Simulation summary

Within r2SCAN meta-GGA, a threefold-coordinated Si with two Si and one O neighbours and a dangling bond, near the SiO2/Si(001) interface (model 3) (0.7 Å into the Si from interface 2, total charge 0, reaction: Si-H + HF → Si-F + H2) (remark: one path at one site in one model; an end point may not be fully relaxed; the path dips below its end; the products have a lower arrangement; not checked against measurements) is found to have an energy of the final state relative to the neutral passivated site alone and HF in the gas of -0.24 eV.